When trigonal Zn₄HgMg₃Se₈ [P3m1, No. 156] is calculated with PET-MAD-S 1.6 (machine-learned potential), the elastic constant C44 is 17.45 GPa, the VRH Poisson's ratio is 0.323, the longitudinal wave speed c_L in a polycrystal is 4.076 km/s, the transverse acoustic velocity v_T in polycrystalline form is 2.083 km/s and the θ_D from elastic constants is 237.8 K.

We ran PET-OMat-S (machine-learned potential) on tetragonal Mn₈Pd [I4/mmm, No. 139] and found that its elastic constant C44 is 111.2 GPa, its VRH Poisson's ratio is 0.015, its longitudinal wave speed c_L in a polycrystal is 4.179 km/s, its transverse acoustic velocity v_T in polycrystalline form is 2.932 km/s and its θ_D from elastic constants is 414.1 K.

We ran PET-OMat-S (machine-learned potential) on hexagonal Al₉Cu₂Sr [P6/mmm, No. 191] and found that its elastic constant C44 is 21.65 GPa, its VRH Poisson's ratio is 0.336, its longitudinal wave speed c_L in a polycrystal is 5.413 km/s, its transverse acoustic velocity v_T in polycrystalline form is 2.688 km/s and its θ_D from elastic constants is 339.8 K.

We ran MEAM (force field) on tetragonal Co₅Cr [P4/mmm, No. 123] and found that its elastic constant C44 is 76.49 GPa, its VRH Poisson's ratio is 0.337, its longitudinal wave speed c_L in a polycrystal is 5.809 km/s, its transverse acoustic velocity v_T in polycrystalline form is 2.881 km/s and its θ_D from elastic constants is 430.9 K.